* a shorted capacitor of polar (Pca21) Hf0.5Zr0.5O2 (001) between Ti-ended TiN(111) electrodes, 8 cation planes thick, ordered alloy, rock-salt TiN strained to fit the film, abrupt single-domain model, polarization counted from cubic fluorite, polarized from bottom to top, with one added H atom between cation planes 4 and 5 from the bottom, one per 79 Å², neutral cell, planes counted from the interface that the polarization points away from: r2SCAN+rVV10 (remark: not checked against measurements; the film became distorted at an interface) defect-induced band shift relative to the Fermi level in cation plane 7 -0.06 eV, defect-induced band shift relative to the Fermi level in cation plane 8 -0.01 eV
* rutile SnO2 [P42/mnm, #136], nickel replacing tin (Ni_Sn), lowest-energy structure taken separately for each charge: r2SCAN (remark: the spin is unsure; the supercell may bias an open shell's anisotropy; not checked against measurements) lowest principal value of the elastic dipole (positive if it expands the crystal) (charge -1, Fermi level at the valence band top) -6.6 eV, middle principal value of the elastic dipole (positive if it expands the crystal) (charge -1, Fermi level at the valence band top) -5.4 eV, highest principal value of the elastic dipole (positive if it expands the crystal) (charge -1, Fermi level at the valence band top) -4.6 eV
* monoclinic HfO2 [P21/c], Al on Hf's site next to S on O's site, charge +3, on the O site with 3 Hf at 2.04 to 2.14 Å, atom: Hf with 6 O at 2.02 to 2.23 Å and 1 S at 2.68 Å, 2.3 Å from the defect: r2SCAN ΔSCF (remark: such values missed their lab check, which had only other elements; the frozen core may make Hf's shifts 10 to 20% too large) core-level Hf 4f binding-energy shift (relative to the perfect crystal) 0.67 eV, initial-state part of the Hf 4f shift (relative to the perfect crystal) 0.74 eV, final-state (screening) part of the Hf 4f shift (relative to the perfect crystal) -0.07 eV
* amorphous ternary oxide containing indium and gallium in a mole ratio of 1 to 1, In atom (bonded to 6 O; to 5 O without the defect; 2.67 Å from the defect) at an O vacancy holding two H (charge +2; as one H on metal and a hydroxyl; the missing O was bonded to 2 In and 2 Ga; nearest metals Ga at 2.0 Å, In at 2.3 Å, Ga at 2.3 Å, In at 3.0 Å and In at 3.3 Å): r2SCAN (remark: such values missed their lab check, which had only other elements; a learned potential made the glass) quadrupole coupling C_Q of ¹¹⁵In -347 MHz, field-gradient asymmetry η 0.44
* ordered Hf0.5Zr0.5O2 [Pc, #7], antimony replacing hafnium (Sb_Hf), total magnetization (μB): 1 for q = 0, 0 for q = -1: r2SCAN (remark: one charge is never the lowest (negative U); such energies were too low in their lab check) vertical emission energy if radiative (electron capture at charge 0) 1.16 eV, vertical photoionization energy (electron release from charge -1) 3.26 eV
* amorphous ternary oxide containing indium and zinc in a mole ratio of 1 to 1, Zn atom (bonded to 4 O; 3.88 Å from the defect) at an O vacancy holding two H (charge 0; as two H on metals; the missing O was bonded to 3 In and 1 Zn; nearest metals Zn at 1.9 Å, In at 2.1 Å, In at 2.2 Å, In at 2.8 Å and In at 3.0 Å): LAK on r2SCAN geometries (remark: such values missed their lab check; a learned potential made the glass) quadrupole coupling C_Q of ⁶⁷Zn 13.1 MHz
* C [Fd-3m], Pt on C's site, in its lowest form at each charge: DD-r2SCAN relaxation volume (charge -1, Fermi level at the valence band top) 15.2 Å³, relaxation volume (charge -1, Fermi level at the conduction band bottom) 14.4 Å³, slope of the formation energy with tensile biaxial strain in the (001) plane (charge -1, Fermi level at the valence band top) -797 meV/%, slope of the formation energy with tensile strain under uniaxial stress along [110] (charge -1, Fermi level at the valence band top) -394 meV/%
* a free-standing (001) film of 6 cation layers cut from polar orthorhombic (Pca21) ZrO2, polar axis c, 1×2 cell, with 2 × (OH⁻ added on the positive face and H⁺ added on the negative face), doped with 1 N for O and 1 F for O per 53 Å² cell, dopants in the outermost cation layer at the polarization's negative face: r2SCAN+rVV10 (remark: not checked against measurements) mean number of cations bound to NH2 2, mean bond length of NH2 2.31 Å, mean Bader charge of NH2 -0.60 e, mean number of cations bound to F 1, mean bond length of F 2.060 Å, mean Bader charge of F -0.80 e
* adsorbate-free Co(0001), C atom (bonded to 3 H and N; one of 2 alike) of intact adsorbed HNMe2, surface coverage 1.19 nm⁻²: PBEsol ΔSCF on r2SCAN+rVV10 geometries (remark: not checked against measurements) core-level C 1s binding-energy shift (relative to C bonded to 3 H and N in gaseous HNMe2, after adding the adsorbate-free surface's work function) -0.71 eV
* isolated Ag adatom on strained Cu(100) (in-plane ε_xx = ε_yy = −3%): RPBE (remark: not checked against measurements) hopping diffusion barrier in the easiest direction 0.294 eV
* reaction Hf(HCl)Cp(NH)Cl2* → HfCp(NH)Cl2* + HCl* on Hf/N-terminated HfN(100): harmonic transition-state theory on optB88-vdW//rev-vdW-DF2 (remark: the same calculation in rev-vdW-DF2 missed its lab check on barriers; an adsorbate's ring lies on the surface, and has nearly left its metal; the barrier may be far too high, as the path may not begin at the reactant's lowest pose; only an estimate, as no saddle converged; a reactant or product has no intact minimum) log10 of the forward rate constant in s⁻¹ (200 °C) 6.7, log10 of the forward rate constant in s⁻¹ (300 °C) 7.7, log10 of the forward rate constant in s⁻¹ (400 °C) 8.4
* bare In0.5Ga0.5As(110), surface In atom (bonded to 3 As, and to Cl of the adsorbate; 0.3 Å below the adsorbate-free surface's top heavy atom) beside reacted Cl2 (split into Cl (on In) and Cl (on As)), coverage 0.69 per nm²: PBEsol ΔSCF on r2SCAN+rVV10 geometries (remark: its lab check passed, but had no case like this; the alloy is an ordered stand-in; other products may be lower) core-level In 3d5/2 binding-energy shift (relative to the substrate's own line) 0.12 eV
* clean (100) surface of silicon with p(2×2) ordering of buckled dimers, F atom (bonded to C; one of 6 alike) of intact adsorbed hexafluorobutadiene, surface coverage 0.85 nm⁻²: HSE06 ΔSCF on r2SCAN+rVV10 geometries (remark: not checked against measurements) core-level F 1s binding-energy shift (relative to F bonded to C in gaseous C4F6, a mean over 6 such atoms) -3.42 eV
* aqueous-phase rupture of the Ge–H bond of GeH3-H by the OH⁻ anion, with the N(CH3)4⁺ cation, 3 additional explicit water molecules, 1 M preassociated etchant, associative pathway: ωB97M-V/SMD//B3LYP-D4 (remark: this method missed its lab check; a structure keeps a stray imaginary mode) Gibbs energy of the third transition state relative to the separated reactants (H transfer, 25 °C) 109.4 kJ/mol
* MgO, fluorine-titanium pair (F_O–Ti_Mg), charge +1, spin 1, about C4v symmetry, nucleus: F with 5 Mg at 2.10 to 2.22 Å and 1 Ti at 2.24 Å, part of the defect, 2.24 Å from the atom with the most spin: HSE06 net spin on the atom (in its Voronoi cell) 0.054 electrons, net p spin on the atom (in its PAW sphere) 0.009 electrons
* SiO2(101) (α-cristobalite, 4.9 single silanols/nm²), reaction Ge-O-H* + ZnEt2 → Ge-O-ZnEt* + C2H6 (next cycle's ligand exchange; following O-H* + GeCl4 → O-GeCl3* + HCl and then O-GeCl3* + H2O → O-GeCl2(OH)* + HCl and then O-GeCl2(OH)* + H2O → O-GeCl(OH)2* + HCl and then O-GeCl(OH)2* + H2O → O-Ge(OH)3* + HCl; the grafted Ge is bonded to one O of the surface), simulation box cross-sectional area: 1.63 nm2: HSE06-D3(BJ)//r2SCAN+rVV10 with a ωB97M-V cluster correction (remark: r2SCAN+rVV10 missed its lab check on barriers; other bonds change too) reverse barrier (from the adsorbed products) 2.03 eV
* Zr3Al [Pm-3m], added Zr atom, having taken the site of one Al, which it pushed off: r2SCAN + defect scattering theory (remark: not checked against measurements; a host atom left its site as it relaxed) residual resistivity in the dilute limit 63.3 μΩ cm per at.%
* ZnO, arsenic replacing zinc (As_Zn), total magnetization (μB): 1 for q = +2, 0 for q = +1: HSE06 (remark: one charge is never the lowest (negative U); one vibration describes it poorly; such barriers missed their lab check, and real ones can be far lower) classical capture barrier from the configuration-coordinate curves (electron capture at charge +2) 0.00 eV, Marcus capture barrier (electron capture at charge +2) 0.00 eV, classical capture barrier from the configuration-coordinate curves (hole capture at charge +1) 0.01 eV, Marcus capture barrier (hole capture at charge +1) 0.00 eV
* amorphous In-Ga-Zn oxide (In:Ga:Zn = 5:1:6), O atom (of a hydroxyl; neighbours Zn at 2.07 Å (which has 4 O), In at 2.22 Å (6 O), In at 2.35 Å (6 O); H at 1.016 Å; 1.02 Å from the defect) at interstitial H (charge -1; as a hydroxyl; nearest metals Zn at 2.2 Å, Zn at 2.4 Å, In at 2.5 Å, Zn at 2.7 Å and In at 2.7 Å): r2SCAN (remark: such values missed their lab check; a learned potential made the glass; it may ionize in a larger cell; metals trap two of the electrons, and in HSE06 such forms are almost never as stable as charge +1) quadrupole coupling C_Q of ¹⁷O 3.50 MHz, field-gradient asymmetry η 0.67
* the aqueous reaction SiHF(SiH3)2 + NH2OH → SiF(ONH2)(SiH3)2 + H2, undissociated molecules at 1 mol/L in pure water, no explicit solvent: PBE0-D3(BJ)/SMD//B3LYP-D4 (remark: checked against only a few measurements) Gibbs energy of reaction at 25 °C -56.1 kJ/mol
* aqueous [Au(C2H3O2)(OH)(H2O)2]⁺, square planar, singlet, ligand bound by 1 carboxyl O; ligand, in any protonation state: acetate: ωB97M-V/SMD//B3LYP-D4 with no outer waters HOMO energy -11.116 eV, LUMO energy (may be a diffuse state) -1.675 eV, continuum solvation energy -329.4 kJ/mol, dipole moment (about the center of mass) 6.90 D
* a-InGaZnO (In:Ga:Zn = 1:3:6), Ga atom (bonded to 4 O; 2.98 Å from the defect) at interstitial H (charge -1; as a hydroxyl; nearest metals Zn at 2.3 Å, Zn at 2.3 Å, Zn at 2.6 Å, Zn at 2.7 Å and In at 2.8 Å): r2SCAN (remark: such values missed their lab check; a learned potential made the glass; metals trap two of the electrons, and in HSE06 such forms are almost never as stable as charge +1) quadrupole coupling C_Q of ⁷¹Ga -13.7 MHz, field-gradient asymmetry η 0.37
* bare Ru(0001), band of the antisymmetric deformation of CH3 bonded to O (2 modes per cell) at the reacting site before the step OMe* → H2C=O* + H* (earlier: OMe is adsorbed alone), 1.0 nm² cell: PBEsol (remark: such values missed their lab check in r2SCAN+rVV10) harmonic wavenumber (intensity-weighted mean) 1400 cm-1
* ordered In0.125Al0.875N [Cm, #8], strontium replacing aluminum (Sr_Al), alloy with ordered site occupancy, 2a crystallographic site with 4 adjacent nitrogen atoms, 1.91 Å away on average: r2SCAN with HSE06 band edges + a polaron self-interaction correction (remark: this method missed its lab check on levels) zero phonon line (electron capture at charge 0) 3.12 eV, relaxation energy (electron capture at charge 0) 0.64 eV, mean phonon energy (electron capture at charge 0) 67 meV, lower bound on the Huang Rhys factor (electron capture at charge 0) 9.5, classical barrier to nonradiative capture (electron capture at charge 0) 2.42 eV, emission width at 300 K (electron capture at charge 0) 0.52 eV
* an extra W atom in amorphous Ni55W45, relaxed from the largest voids, mean over sites: RPBE on r2SCAN geometries (remark: the same calculation in r2SCAN missed its lab check; a learned potential made the glass; single hops understate the barrier to diffusion) barrier of the easiest single hop 1.79 eV
* the aqueous cleavage of the In-N bond of In(NH2)2(NH3)-NHIn(NH2)2(NH3) (a cluster model of InN) by water, 3 further explicit waters, in pure water, hydrolysis: ωB97M-V/C-PCM//B3LYP-D4 (remark: this method missed its lab check; the change with temperature is unreliable; the metal has fewer neighbors than in many solids, so may react far more easily than its film; the metal may hold too few waters; ωB97M-V's barriers on metals are below measured ones; forms with a further bridge, which can be much lower, were left out) log10 of the Eyring rate per bond in s⁻¹ (80 °C, in pure water) 6.8, log10 of the Eyring rate per bond in s⁻¹ (160 °C, in pure water) 7.9
* a-InGaZnO (In:Ga:Zn = 3:1:2), In atom (bonded to 5 O and 1 H; to 5 O without the defect; 1.95 Å from the defect) at interstitial H (charge -1; as H on metal; nearest metals In at 1.9 Å, In at 2.0 Å, Zn at 2.3 Å, Zn at 2.8 Å and In at 3.2 Å): r2SCAN (remark: such values missed their lab check, which had only other elements; a learned potential made the glass; usually not the lowest form at this charge) quadrupole coupling C_Q of ¹¹⁵In 231 MHz, field-gradient asymmetry η 0.57
* a-SiO2-coated a-InGaZnO4, Ga atom (bonded to 4 O at 1.81 to 1.90 Å; 4.0 Å from the defect's centre; 3.0 Å into the amorphous InGaZnO4 from the interface) at an O vacancy with added H (charge +3; 3.0 Å into the amorphous InGaZnO4 from the interface) in a stack: HSE06 ΔSCF (remark: atoms' shifts narrowly missed their lab check; one small model of the interface; includes a wider rearrangement of the stack; an unsure alignment; atoms move off their sites; the passivant doesn't stay bonded at the defect) core-level Ga 2p binding-energy shift (relative to the same atom without the defect) 0.03 eV
* amorphous ternary oxide containing indium and gallium in a mole ratio of 3 to 1, In atom (bonded to 6 O; 3.43 Å from the defect) at interstitial H (charge +1; as a hydroxyl; nearest metals Ga at 2.4 Å, In at 2.6 Å, In at 2.7 Å, In at 2.8 Å and In at 3.1 Å): HSE06 on r2SCAN geometries (remark: such values missed their lab check, which had only other elements; a learned potential made the glass) quadrupole coupling C_Q of ¹¹⁵In 172 MHz
* gaseous In(OH)2, name: dihydroxoindium: binary-encounter-Bethe (BEB) theory on G0W0 levels//ωB97X-D3(BJ) (remark: not checked against measurements) electron-impact ionization rate coefficient (Maxwellian electrons, kT = 2 eV) 2.5e-16 m³/s, electron-impact ionization rate coefficient (Maxwellian electrons, kT = 3 eV) 1.9e-15 m³/s, electron-impact ionization rate coefficient (Maxwellian electrons, kT = 5 eV) 1.1e-14 m³/s, electron-impact ionization rate coefficient (Maxwellian electrons, kT = 10 eV) 5.7e-14 m³/s
* HfO2 (polar orthorhombic, No. 29) doped with Sc on 6.25% of cation sites and H on 3.12% of anion sites, 0 GPa, one Hf30Sc2O62H2 quasirandom supercell, spatially uniform +P to −P switching, tetragonal pathway: LDA (remark: not checked against measurements) switching barrier 71.8 meV per formula unit, energy of the reversed state relative to the start, with the dopants left in place 6.0 meV per formula unit, spontaneous polarization (half the charge switched along c) 54.2 μC/cm²
* Co(CO)4* → Co(CO)3* + CO* on the (110) face of CoAl, Al/Co-terminated, with 4.4 CO nm⁻² preadsorbed, slab area 0.91 × 10⁻¹⁴ cm² per cell: RPBE//rev-vdW-DF2 (remark: an adsorbed state may be short-lived; it may split as it lands; no saddle, as the path falls straight to the products) energy of the proposed path's top above the adsorbed reactant 0.10 eV